DFT results

crystal	symmetry	case	functional	Bader charge of Mn [e]	magnetic moment of Mn [μB]	relaxation volume [Å³]	shortest Mn-N distance [Å]	shortest Mn-W distance [Å]
W₂N (ditungsten nitride)	No. 141	Mn interstitial defect	DFT (r2SCAN)	-0.04	0	16.9	2.07	2.19